DFT results

At the r2SCAN+rVV10 level, SnTeS₄ in C2/m, #12 shows a me*[001] of 0.32 m0, a b-axis electron effective mass of 0.52 m0 and an electron effective mass m* parallel to the reciprocal axis a* of 1.1 m0. At the r2SCAN+rVV10 level, C₁₂H₁₀O₁₂Pb₃ in C2/c, #15 shows an effective electron mass in the a direction of 1.7 m0, a b-axis electron effective mass of 4.3 m0 and an out-of-plane (⊥ ab) electron effective mass m* of 4.5 m0.